Simulation summary

Crystal; Symmetry; Case; Functional; Remark; Result; lab value
PtIn2; Fm-3m; -; r2SCAN; -; net magnetic moment μ 0.00 μB per atom; -
ZnSmPO; R-3m, #166; -; r2SCAN; -; "modulus of rigidity 60 GPa; elastic modulus 151 GPa"; -
Ni2Sc2Ge3; Cmcm, #63; -; r2SCAN; -; "calculated density 6.42 g/cm3; energy relative to competing phases 16 meV per atom; cohesive energy per atom 4.85 eV atom⁻¹; DOS at the Fermi level 0.44 per eV per atom"; -
Al2ZnGeN4; I-42m, #121; wavelength: 589; HSE06 with independent particles; -; "linear absorption coefficient at a wavelength of 589 nm from HSE06 hybrid-functional bands 0 per μm; HSE06 high-frequency dielectric constant in the independent-particle approximation 4.38; constringence from HSE06 hybrid-functional bands 34.5"; -
CuYTeS; P21/c, #14; -; r2SCAN+rVV10; -; "modulus of rigidity 33 GPa; elastic modulus 86 GPa"; -
ScAlN2; Pna21; -; r2SCAN+rVV10; -; "particle flatness (Wulff model) 1.034; weighted surface energy of the Wulff shape 2.19 J/m²; energy of formation for a particle 5 nanometres in size -1.560 eV atom⁻¹"; -
α-Bi2O5Se; -; -; r2SCAN+rVV10; -; heat of formation -1.26 eV atom⁻¹; formation enthalpy -959.49 kJ/mol (298.15 K, solution reaction calorimetry)
NiPTe3; C2/m, #12; -; r2SCAN+rVV10; -; bulk modulus K 30 GPa; -
Be2GeSiN4; Pc, #7; (230) facet; r2SCAN+rVV10; may be polar; surface energy σ 2.68 J/m²; -
Pt3NaB; P6/mmm, #191; (10-13) facet; r2SCAN; -; surface energy σ 1.61 J/m²; -
Al8Ag16TlB7S32; I-4, #82; -; B3LYP; -; "theoretical SOC-corrected band gap 2.86 eV; calculated density 4.18 g/cm3; energy relative to competing phases 90 meV per atom"; -
Sn5SbTe4; I4/mmm, #139; -; r2SCAN; -; cell volume per atom 31.5 Å³/atom; -
SmBiTe3; R3m; -; r2SCAN+rVV10; -; cell volume per atom 35.3 Å³/atom; -
Ti2Rb2O5; C2/m, #12; -; HSE06; -; "theoretical direct gap Eg^dir 5.15 eV; theoretical SOC-corrected band gap 5.15 eV"; -
Al2PdLi; Fm-3m, #225; (221) facet; r2SCAN; -; surface energy σ 1.26 J/m²; -
Li5As4; C2/m, #12; He interstitial defect (He_i); r2SCAN; -; "binding energy of a single interstitial He atom -0.84 eV; volume change on inserting one He atom 6.5 Å^3; change in total magnetic moment of the cell on adding one He atom 0.00 Bohr magnetons"; -
CrFeTeO6; P42nm, #102; -; r2SCAN+rVV10; -; net magnetic moment μ 0.22 μB per atom; -
CsN2O6; C2/c, #15; (11-1) facet; r2SCAN; -; surface energy σ 0.11 J/m²; -
VTiLiO4; Imma, #74; -; r2SCAN+U+rVV10; -; "calculated density 3.88 g/cm3; energy relative to competing phases 7 meV per atom"; -
monoclinic TaRbO3; -; -; r2SCAN+rVV10; -; theoretical VBM–CBM gap 4.13 eV; -
Sn7In6; R-3m, #166; (11-23) facet; RPBE; perhaps lowered by a distortion; surface energy σ 0.21 J/m²; -
ZnAg2SiO4; Pc, #7; (010) facet; the study of adsorption in HSE06 (starting from r2SCAN's structures); -; "H2O adsorption energy (HSE06) -0.60 eV; NH3 adsorption energy (HSE06) -0.83 eV; H2O adsorption energy minus NH3 adsorption energy with the HSE06 hybrid functional 0.22 eV"; -
Co6Nb7 mu phase; -; -; r2SCAN; -; heat of formation -0.08 eV atom⁻¹; -
Cu2CdSnSeS3; Cm; -; the study of doping limits (r2SCAN+rVV10, against HSE06's band edges); -; "n-type Fermi-level limit below EC 0.22 eV; p-type doping limit above the VBM 0.19 eV"; -
Ir8Co; I4/mmm, #139; -; r2SCAN; -; "modulus of rigidity 214 GPa; elastic modulus 533 GPa"; -
HfGeAs; P4/nmm; -; r2SCAN; -; cell volume per atom 18.4 Å³/atom; -
MgLiRbO2; C2/m, #12; -; r2SCAN; -; "calculated density 3.56 g/cm3; energy relative to competing phases 3 meV per atom; cohesive energy per atom 4.04 eV atom⁻¹"; -
Ca2Pd2Sn; Fdd2; -; r2SCAN; -; "calculated density 5.90 g/cm3; energy relative to competing phases -5 meV per atom; cohesive energy per atom 3.94 eV atom⁻¹; DOS at the Fermi level 0.20 per eV per atom"; -
Sn7Be8GeAs16; I-4, #82; (100) facet; r2SCAN; -; surface energy σ 0.84 J/m²; -
SrCo2Nb2O8; I41/acd; -; r2SCAN+U; -; "calculated density 4.98 g/cm3; energy relative to competing phases 110 meV per atom"; -
magnesite (MgCO3); R-3c; B on C's site; the study of a defect in HSE06 (with r2SCAN+rVV10's lattice and size correction); -; "acceptor transition level of the defect above the valence band maximum (HSE06) 1.53 eV; deepest defect level from the nearest band edge (HSE06) 1.53 eV"; -
orthorhombic FeB4; -; -; r2SCAN+rVV10; -; "calculated density 4.65 g/cm3; energy relative to competing phases 11 meV per atom; cohesive energy per atom 6.13 eV atom⁻¹; DOS at the Fermi level 0.29 per eV per atom"; -